DFT results

Task: estimate the rVV10 result for a Bi substitutional on W (BiW) in trigonal WMoSe3Te [P3m1, no. 156] (1 in 4) (remark: doubtful: it includes the strain energy of another functional's geometry).
Answer: ΔE_sub 3.52 eV